DFT results

| compound | space group | method | wavenumber of the most intense infrared band [cm⁻¹] | absolute infrared intensity of the most intense band [km/mol] | ΣI_IR [km/mol] | ωLO,max [cm⁻¹] |
|---|---|---|---|---|---|---|
| BaBPO5 | P3121 | r2SCAN meta-GGA | 933 | 1793 | 6312 | 1249 |